SCAN run on monoclinic PdPtNi₂Si₄ (Pm), +4.5% strain applied along the [010] axis finished: near-Fermi-level density of states (DOS, window half-width ≈ 0.2 eV) = 0.238 states/eV per atom
r2SCAN meta-GGA run on tetragonal Rb₄CuNiF₈ (I4/mcm) finished: maximum local spin moment = 1.780 Bohr magnetons
GW (G0W0 from PBE) run on trigonal lithium metathioborate (P3m1) (remark: doubtful: the k-points may have missed a band edge, or a crossing of bands) finished: theoretical bandgap = 1.9 eV
revPBE run on cubic ordered Sn₀.₅Si₀.₅O₂ (F-43m), lattice fixed to that of GeSiO₄ finished: effective mass of electrons = 1.38 m0